Calculated properties

DFT (r2SCAN) gives Ga4CuIr in I41/amd, tetragonal a wavelength of the reflectance dip of 440 nm and a reflectance at the dip of 49 %.